Calculated properties

Al8 Ga4 La2 Pd1 Pt1 (I4/mmm, #139) | r2SCAN meta-GGA | bulk modulus 99 GPa
Ge4 Pd1 (Ccce, #68) | GGA-PBEsol | volume 17.5 Å³/atom